First-principles data

| formula | space group | method | result |
|---|---|---|---|
| VFeCs$_{2}$S$_{4}$ | Fddd | r2SCAN+rVV10 | energy above the convex hull 0.0 meV per atom; E$_{coh}$ 4.27 eV/atom; D$_{calc}$ 3.58 g/cm^3 |
| Al$_{4}$Y | Imma | r2SCAN | formation energy from the elements -0.36 eV/atom |
| Li5NAt2 | Immm | r2SCAN | effective mass of electrons along the crystallographic a axis 0.25 m_e; m$_{e}$*[010] 0.27 m_e; m$_{e}$* along c 0.29 m_e |
| Sn$_{3}$Al$_{3}$La$_{2}$ | Pmmm | r2SCAN | ε$_{2}$^inter(3 eV) 11; ε$_{2}$^inter(5 eV) 7.1 |
| Ir4Ga8B | I41/acd | r2SCAN | DOS at the Fermi level (SOC included) 0.29 per eV per atom |
| SnCsSb | P6$_{3}$mc | r2SCAN+rVV10 | hole effective mass in the ab plane 0.62 m_e; m$_{h}$* along c 0.15 m_e |
| Gd2Co7-type Ni$_{7}$La$_{2}$ | - | r2SCAN | La 5d PDOS at E$_{F}$ (states/eV/La atom) 0.30; La 4f PDOS at E$_{F}$ (states/eV/La atom) 0.041; Ni 3d PDOS at E$_{F}$ (states/eV/Ni atom) 0.63 |
| Rb2LiPa2Se6 | C2/m | r2SCAN+rVV10 shifted to the HSE06 gap | theoretical absorption onset energy minus bandgap 0.04 eV; photon energy at which the direct absorption coefficient reaches 10 μm⁻¹ 1.08 eV; optical absorption coefficient for vertical transitions at a wavelength of 589 nm 0.51 per μm; photovoltaic efficiency limit of a 0.5 μm film from direct optical transitions 23.3 % |
| ScSiTe$_{3}$ | P-31m | r2SCAN+rVV10 | Sc 3d orbital occupancy per atom 1.6; occupied Sc 3d band center relative to the valence band maximum -1.82 eV; Si 3p orbital occupancy per atom 2.6; Te 5s orbital occupancy per atom 1.8; occupied Te 5s band center relative to the valence band maximum -10.61 eV; Te 5p orbital occupancy per atom 4.4 |
| Au$_{4}$Zr$_{3}$Ge$_{4}$ | Pm | r2SCAN | Zr 4d orbital occupancy per atom 3.1; band center ε_4d − E$_{F}$ of occupied Zr states -2.61 eV; Au 5d orbital occupancy per atom 9.5; band center ε_5d − E$_{F}$ of occupied Au states -5.56 eV; Ge 4s orbital occupancy per atom 1.5; band center ε_4s − E$_{F}$ of occupied Ge states -9.23 eV |
| C$_{2}$H$_{4}$F$_{2}$O$_{6}$Pb$_{2}$S$_{2}$ | C2/c | r2SCAN+rVV10 | lead electric field gradient (V$_{zz}$) 8.90 ×10²¹ V/m²; EFG asymmetry parameter η at the Pb site 0.55; carbon electric field gradient (V$_{zz}$) 1.84 ×10²¹ V/m²; EFG asymmetry parameter η at the C site 0.78; sulfur electric field gradient (V$_{zz}$) -2.61 ×10²¹ V/m²; EFG asymmetry parameter η at the S site 0.16 |
| Cr$_{2}$CuSrO$_{8}$ | P-1 | r2SCAN | first-neighbor distance r(Cr–O) 1.62 Å; first-neighbor distance r(Cu–O) 1.94 Å; first-neighbor distance r(Sr–O) 2.74 Å |
| Sr3AcV2O8 | C2 | r2SCAN+U | O 2p orbital occupancy per atom 5.0; occupied O 2p band center relative to the valence band maximum -4.05 eV |
| Ac$_{2}$LaK$_{3}$Te$_{6}$ | C2/m | r2SCAN+rVV10 | mean Bader charge on potassium atoms 0.80 e; mean Bader charge on lanthanum atoms 1.78 e; mean Bader charge on actinium atoms 1.92 e; mean Bader charge on tellurium atoms -1.34 e |
| CoZnAs$_{2}$O$_{7}$ | P2$_{1}$/c | r2SCAN+U | first-neighbor distance r(As–O) 1.65 Å; first-neighbor distance r(Co–O) 1.98 Å; first-neighbor distance r(Zn–O) 2.02 Å |
| RbK2CeI6 | R3 | r2SCAN+U | m(Ce) 1.03 μB |